{"formula": "a-InGaZnO (In:Ga:Zn = 5:1:6)", "case": "Ga atom (bonded to 4 O; 3.29 Å from the defect) at an O vacancy holding one H (charge +1; as H on metal; the missing O was bonded to 2 In and 2 Zn; nearest metals Zn at 2.0 Å, In at 2.1 Å, In at 2.1 Å, Ga at 3.7 Å and Ga at 3.7 Å)", "xc": "DFT-r2SCAN", "remark": "such values missed their lab check; a learned potential made the glass; includes a lasting rearrangement of the glass", "quadrupole coupling C_Q of ⁷¹Ga [MHz]": -12.3, "field-gradient asymmetry η": 0.40}
{"formula": "amorphous-phase Ga2O3", "case": "Ga atom (bonded to 4 O; 3.59 Å from the defect) at an O vacancy holding one H (charge +1; as H on metal; the missing O was bonded to 3 Ga; nearest metals Ga at 1.8 Å, Ga at 2.2 Å, Ga at 2.3 Å, Ga at 3.1 Å and Ga at 3.6 Å)", "xc": "DFT-r2SCAN", "remark": "such values missed their lab check; a learned potential made the glass", "quadrupole coupling C_Q of ⁷¹Ga [MHz]": 19.1, "field-gradient asymmetry η": 0.73}